First-principles data

- clean (111) surface of iridium, C atom (in C2CoNO3; bonded to O and Co, and to Ir of the surface) of reacted Co(CO)3(NO) (split into C2CoNO3 (on Ir) and CO (on Ir)), θ = 0.98 nm⁻²: r2SCAN ΔSCF on r2SCAN+rVV10 geometries (remark: its lab check passed, but had no case like this; other products may be lower) C 1s core-level binding energy relative to EF (calibrated against one experimental peak) 285.55 eV
- Mg diffusion in bulk Ru: RPBE (remark: the same calculation in r2SCAN missed its lab check) activation enthalpy of diffusion, including any defect formation enthalpy 4.54 eV